First-principles data

dissociation of Si3H8* into SiH3SiH2* and SiH3* on the Si-terminated NiSi2(111) slab precovered by PF3 at 1.7 per nm², A = 1.15 nm²
functional: optB88-vdW//rev-vdW-DF2
remark: not checked against measurements; an adsorbed state may be short-lived
reaction energy E_rxn, non-interacting separate adsorbates: -1.10 eV

ZnSnO3 glass, reaction Zn-O + HF → Zn-F + H-O of one molecule with one Zn-O bond, one typical site: 1.99 Å bond, attacked Zn with 4 O neighbors, leaving O with 4 Zn neighbors, angles to the bond 90°, 109° and 113°
functional: rev-vdW-DF2 on r2SCAN+rVV10 geometries
remark: the same calculation in r2SCAN+rVV10 missed its lab check on reaction energies; a learned potential made the glass; other bonds change too; the search is unsure in glasses with a metal; the molecule falls apart with no barrier
E(product) − E(empty glass) − E(free molecule): 0.32 eV

elementary step Ru(CH3)F4* + H* → RuF4* + CH4* on Al/Ru-terminated RuAl(110)
functional: RPBE//rev-vdW-DF2
remark: this method puts whole depositions too far uphill
reaction energy E_rxn, non-interacting separate adsorbates: -0.44 eV

elementary step Al(CH3)3* → Al(CH3)2* + CH3* over the Al termination of Al3Ta(110) covered by an additional 17.2 Al atoms per nm², A = 1.4 nm²
functional: r2SCAN+rVV10//rev-vdW-DF2
remark: this method puts whole depositions too far uphill; the surface itself rearranges
reaction energy E_rxn, non-interacting separate adsorbates: 0.00 eV